DFT results

[PBEsol] SrAg2InGa in Imm2, neutral Ag-on-In antisite, 25-atom cell: density of states within about 0.4 eV of the Fermi level = 0.480 states/eV per atom
[HISS] AgCo₂Cu(100) in I4/mmm, no. 139, 7.1 Å film (remark: doubtful: it includes the strain energy of another functional's geometry): surface energy = 1.00 J/m²
[r2SCAN] Au₃BaGa₂ in P6/mmm, no. 191, V_Ga⁰ center, 36-atom cell: mean outward shift of the defect site's first shell of neighbours = -0.069 Å, largest shift of a host atom = 0.096 Å
[LDA] Ca₃CoIn₃Sn₂ in P6̄2m, no. 189: density of states within about 0.4 eV of the Fermi level = 0.534 states/eV per atom
[PBEsol] CoFeSi in Pnma, no. 62, Al_Si center, 1 in 8: density of states within about 0.4 eV of the Fermi level = 1.061 states/eV per atom, spin polarisation near the Fermi level = -31.80 %, net spin moment of the cell = 16.67 μB, largest spin moment on one atom = 1.961 μB
[LDA] PdNiCuSn in Pmmm, Ag substituting for Pd, 25% Ag: density of states within about 0.4 eV of the Fermi level = 0.466 states/eV per atom
[r2SCAN] TiHf2NbO8 in Cmmm, neutral Li interstitial, 24-atom cell (remark: doubtful): net spin moment of the cell = 3 μB, largest spin moment on one atom = 0.557 μB
[HSE06] RhRuVZn in F4̄3m, no. 216, Mo_V center, 1 in 8: substitution energy = 1.88 eV